| Formula | Functional | d_min(Mg-Mg) [angstrom] | Shortest magnesium-oxygen distance [angstrom] | d_min(O-O) [angstrom] |
|---|---|---|---|---|
| Σ3 (55-1)/(117)[1-10] asymmetric tilt GB in B1-MgO | r²SCAN | 2.53 | 1.87 | 2.75 |